Computed values

We ran WC on the (112̄0) surface of MoSi₃C₄ (space group P3m1) (7.8 Å thick film) and found that its calculated band gap is 0.0 eV.
We ran GGA-PBEsol on ordered Ge₀.₅Si₀.₅O₂ (space group Pc) and found that its calculated band gap is 4.5 eV.